Q: What does MACE-MPA-0 (machine-learned potential) give for Mo substituting for Ti (Mo(Ti)) (site 3 of 3) in monoclinic HfTi3Si3Ge (No. 6) (1 in 12)?
A: The ΔE_sub is 1.0 eV.

Task: estimate the r2SCAN meta-GGA result for the (001) surface of marcasite FeS2 (Pnnm) (8.5 Å film) (remark: doubtful).
Answer: conduction band minimum below the vacuum level 5.0 eV